Calculations on SnS2 (R-3m) with DFT-LDA yield a ΔE vs. 1T structure of 1.22 meV per atom.